Q: What does LAK on r2SCAN geometries give for an H atom (of a hydroxyl; nearest O at 0.990 and 1.65 Å; its O has In at 2.10 Å (which has 5 O), In at 2.10 Å (6 O)) at interstitial H (charge +1; as a hydroxyl; nearest metals Ga at 2.5 Å, In at 2.7 Å, In at 2.7 Å, In at 2.8 Å and Zn at 3.1 Å) in low-density amorphous structure of InGaZnO4 at 5.53 grams per cubic centimetre (remark: such values missed their lab check, which had only other elements; a learned potential made the glass)?
A: The ²H quadrupole coupling constant C_Q is 0.210 MHz and the quadrupolar asymmetry parameter ηQ is 0.04.